{"formula": "ZnCdSi", "sg": "P-6m2", "case": "external pressure of 4 GPa", "xc": "PBE+D3(BJ)", "N(E) within ~0.2 eV of E_F [states/eV per atom]": 0.360}
{"formula": "NiMn3F8", "sg": "P2/m", "xc": "SevenNet-l3i5 (machine-learned potential)", "Voigt–Reuss–Hill shear modulus [GPa]": 28.08, "VRH-averaged elastic modulus E [GPa]": 76.12, "Poisson's ratio (Hill)": 0.355, "longitudinal sound speed in the polycrystalline material [km/s]": 5.637, "polycrystalline shear wave velocity [km/s]": 2.671, "Debye temperature from elastic wave velocities [K]": 378.6}
{"formula": "Ni2Fe5", "sg": "C2/m", "case": "ε_biax = +2.4% in the (001) plane", "xc": "EAM (force field)", "ΔE vs. the undeformed cell [meV per atom]": 11.89, "⟨σ_∥⟩ (tension positive) [GPa]": 6.662}
{"formula": "CoMnLi2P2", "sg": "P-4m2", "case": "ε_biax = -1% in the (001) plane", "xc": "MACE-MPA-0 (machine-learned potential)", "volume per atom [Å³ per atom]": 13.3}
{"formula": "ordered Si0.5Ge2.5N4", "sg": "Pm", "case": "(001) biaxial strain, ε_∥ = +1.5%, ε_⊥ = 0", "xc": "PBEsol", "ΔE vs. the undeformed cell [meV per atom]": 7.366, "⟨σ_∥⟩ (tension positive) [GPa]": 6.595}
{"formula": "RhRu", "sg": "Cmmm", "case": "at the lattice parameters of RuAg", "xc": "PBEsol", "remark": "doubtful", "total magnetic moment per atom [μ_B/atom]": 0.23}
{"formula": "CaKI3", "sg": "P4/mbm", "xc": "PW91", "remark": "without LO-TO splitting", "highest Γ-point phonon frequency [cm⁻¹]": 177}
{"formula": "rock-salt GeSe", "sg": "Fm-3m", "xc": "r2SCAN+rVV10", "remark": "doubtful: it includes the strain energy of another functional's geometry", "E_f [eV per atom]": -0.14, "expt.": "GeSe (Pnma): formation enthalpy = -50.3 kJ/mol (298.15 K, fluorine combustion calorimetry)"}